First-principles data

- Sb3AsTe6 [P21/m]: r²SCAN + SOC (remark: The undoped crystal's own electrons and holes change the coefficient by 10 μV/K or more up to 10¹⁹ per cm³ at 300 K, up to 10²⁰ at 600 K and up to 10²⁰ at 900 K, and the second set's often at heavier doping and lower temperature too. Those values, of which some even have their sign reversed, hang on the gap, and on giving electrons and holes the same relaxation time. r2SCAN usually makes a gap too narrow. HSE06 gives these bands a gap of 0.28 eV) intrinsic Seebeck coefficient along the direction of highest electrical conductivity at 300 K -194 μV/K, intrinsic Seebeck coefficient along the direction of highest electrical conductivity at 600 K -122 μV/K, intrinsic Seebeck coefficient along the direction of highest electrical conductivity at 900 K -91 μV/K, intrinsic Seebeck coefficient along the second most conductive axis at 300 K -169 μV/K, intrinsic Seebeck coefficient along the second most conductive axis at 600 K -122 μV/K, intrinsic Seebeck coefficient along the second most conductive axis at 900 K -105 μV/K
- La₂SnS₅ [Pbam]: r²SCAN + SOC (remark: The undoped crystal's own electrons and holes change the coefficient by 10 μV/K or more up to 10¹⁸ per cm³ at 300 K, up to 10¹⁹ at 600 K and up to 10²⁰ at 900 K, and the second set's often at heavier doping and lower temperature too. Those values, of which some even have their sign reversed, hang on the gap, and on giving electrons and holes the same relaxation time. r2SCAN usually makes a gap too narrow. HSE06 gives these bands a gap of 0.60 eV) S_c (undoped, 300 K) -149 μV/K, S_c (undoped, 600 K) -90 μV/K, S_c (undoped, 900 K) -81 μV/K
- Au₂HfTe₃ [C2/m]: HSE06 + SOC intrinsic Seebeck coefficient along the direction of highest electrical conductivity at 600 K -123 μV/K, intrinsic Seebeck coefficient along the direction of highest electrical conductivity at 900 K -65 μV/K, intrinsic Seebeck coefficient along the second most conductive axis at 600 K 45 μV/K, intrinsic Seebeck coefficient along the second most conductive axis at 900 K -28 μV/K, 600 K undoped thermopower along the axis of third-highest σ -138 μV/K, 900 K undoped thermopower along the axis of third-highest σ -106 μV/K
- Ag₂AuAlF₆ [C2/m]: r²SCAN + SOC intrinsic Seebeck coefficient along the direction of highest electrical conductivity at 900 K -931 μV/K, intrinsic Seebeck coefficient along the second most conductive axis at 900 K -748 μV/K, 900 K undoped thermopower along the axis of third-highest σ -44 μV/K
- nevskite (BiSe): HSE06 + SOC thermopower S (undoped, T = 300 K) -25 μV/K, thermopower S (undoped, T = 600 K) -31 μV/K, thermopower S (undoped, T = 900 K) -45 μV/K
- Cu₃PSe₄ [Pmn2₁]: r²SCAN + SOC (remark: The undoped crystal's own electrons and holes change the coefficient by 10 μV/K or more up to 10¹⁹ per cm³ at 600 K and up to 10²⁰ at 900 K, and the second set's often at heavier doping and lower temperature too. Those values, of which some even have their sign reversed, hang on the gap, and on giving electrons and holes the same relaxation time. r2SCAN usually makes a gap too narrow. HSE06 gives these bands a gap of 1.02 eV) S_c (undoped, 300 K) -453 μV/K, S_c (undoped, 600 K) -176 μV/K, S_c (undoped, 900 K) -53 μV/K
- Sc₄OsCl₄ [C2/c]: r²SCAN + SOC (remark: The undoped crystal's own electrons and holes change the coefficient by 10 μV/K or more up to 10¹⁸ per cm³ at 600 K and up to 10²⁰ at 900 K, and the second set's often at heavier doping and lower temperature too. Those values hang on the gap, and on giving electrons and holes the same relaxation time. r2SCAN usually makes a gap too narrow. HSE06 gives these bands a gap of 1.30 eV) intrinsic Seebeck coefficient along the direction of highest electrical conductivity at 600 K 496 μV/K, intrinsic Seebeck coefficient along the direction of highest electrical conductivity at 900 K 381 μV/K, intrinsic Seebeck coefficient along the second most conductive axis at 600 K -654 μV/K, intrinsic Seebeck coefficient along the second most conductive axis at 900 K -500 μV/K, 600 K undoped thermopower along the axis of third-highest σ -629 μV/K, 900 K undoped thermopower along the axis of third-highest σ -474 μV/K
- CaCu₂O₂ [I4₁/amd]: r²SCAN + SOC undoped a-axis Seebeck coefficient at 900 K -844 μV/K, S_c (undoped, 900 K) -891 μV/K
- Ca3Si2P4 [P21/c]: r²SCAN + SOC (remark: The undoped crystal's own electrons and holes change the coefficient by 10 μV/K or more up to 10¹⁸ per cm³ at 900 K, and the second set's often at heavier doping and lower temperature too. Those values hang on the gap, and on giving electrons and holes the same relaxation time. r2SCAN usually makes a gap too narrow. HSE06 gives these bands a gap of 1.52 eV) thermopower S (undoped, T = 600 K) -238 μV/K, thermopower S (undoped, T = 900 K) -240 μV/K
- ZrPdGe [Pnma]: HSE06 + SOC thermopower S (undoped, T = 300 K) -16 μV/K, thermopower S (undoped, T = 600 K) -18 μV/K, thermopower S (undoped, T = 900 K) -18 μV/K
- monoclinic As₂Se₃ [P2₁/c]: r²SCAN + SOC intrinsic Seebeck coefficient along the direction of highest electrical conductivity at 900 K 438 μV/K, intrinsic Seebeck coefficient along the second most conductive axis at 900 K -383 μV/K, 900 K undoped thermopower along the axis of third-highest σ -470 μV/K
- Hf₃Ir₅B₂ [P4/mbm]: HSE06 + SOC undoped a-axis Seebeck coefficient at 300 K -17 μV/K, undoped a-axis Seebeck coefficient at 600 K -34 μV/K, undoped a-axis Seebeck coefficient at 900 K -50 μV/K, S_c (undoped, 300 K) 0 μV/K, S_c (undoped, 600 K) 0 μV/K, S_c (undoped, 900 K) -1 μV/K